the gas-phase reaction PMe2Cl → PMe2 + Cl was studied in a collision-limit estimate on CCSD(T)//PBE0-D3(BJ) (remark: not checked against measurements), where its log10 of an upper bound on the high-pressure rate constant in s⁻¹ (200 °C) equals -21.4, its log10 of an upper bound on the high-pressure rate constant in s⁻¹ (300 °C) equals -14.7 and its log10 of an upper bound on the high-pressure rate constant in s⁻¹ (400 °C) equals -10.0.